Calculated properties

* orthorhombic TbPdGa2 (Cmcm, No. 63): DFT-r2SCAN (remark: 4f moments left out) net magnetization 0.00 Bohr magnetons per atom
* BaLuSnSe (Cmcm): DFT-r2SCAN net magnetization 0.00 Bohr magnetons per atom
* orthorhombic K2SrBr3Cl (Pnnm, No. 58): DFT-r2SCAN net magnetization 0.00 Bohr magnetons per atom
* orthorhombic SiOS (P212121, No. 19): r2SCAN+rVV10 net magnetization 0.00 Bohr magnetons per atom
* rhombohedral Cs2Zn8O9 (R-3m, No. 166): r2SCAN+rVV10 net magnetization 0.00 Bohr magnetons per atom
* In2TeO6 (P42/mnm): r2SCAN+rVV10 net magnetization 0.00 Bohr magnetons per atom
* ZrNiGa2 (I4mm): DFT-r2SCAN net magnetization 0.00 Bohr magnetons per atom
* rhombohedral Zn2GaAl3O8 (R-3m, No. 166): DFT-r2SCAN net magnetization 0.00 Bohr magnetons per atom
* TlBePS4 (I-4): r2SCAN+rVV10 net magnetization 0.00 Bohr magnetons per atom
* orthorhombic V12B16H (Cmm2, No. 35): DFT-r2SCAN net magnetization 0.00 Bohr magnetons per atom
* rhombohedral GaAlSeS2 (R-3m, No. 166): optB86b-vdW net magnetization 0.00 Bohr magnetons per atom
* tetragonal Ca2Ir (I4/mcm, No. 140): DFT-PBE net magnetization 0.00 Bohr magnetons per atom
* tetragonal BaSrTi2O6 (I4mm, No. 107): DFT-r2SCAN net magnetization 0.00 Bohr magnetons per atom
* tetragonal ScZrV2Si2 (P4mm, No. 99): DFT-r2SCAN (remark: the magnetic order is undecided) net magnetization 0.00 Bohr magnetons per atom
* orthorhombic TiCoNi2 (Ama2, No. 40): DFT-r2SCAN net magnetization 0.24 Bohr magnetons per atom
* tetragonal NdMnSbO (P4/nmm, No. 129): DFT-r2SCAN (remark: 4f moments left out) net magnetization 0.00 Bohr magnetons per atom
* tetragonal BaNiSn3 (I4mm, No. 107): DFT-r2SCAN net magnetization 0.00 Bohr magnetons per atom
* trigonal Rh2SiTe2 (P-3m1, No. 164): DFT-r2SCAN net magnetization 0.00 Bohr magnetons per atom
* Li2MgGeO4 (Pc): DFT-r2SCAN net magnetization 0.00 Bohr magnetons per atom
* orthorhombic YRuIn (Pnma, No. 62): DFT-r2SCAN net magnetization 0.00 Bohr magnetons per atom
* cubic GdNi4Au (F-43m, No. 216): DFT-r2SCAN net magnetization 0.93 Bohr magnetons per atom
* trigonal CsLiWO4 (P31c, No. 159): DFT-PBEsol net magnetization 0.00 Bohr magnetons per atom
* CsMgF3 (Pm-3m): DFT-r2SCAN net magnetization 0.00 Bohr magnetons per atom
* cubic NbRhSn (F-43m, No. 216): DFT-r2SCAN net magnetization 0.00 Bohr magnetons per atom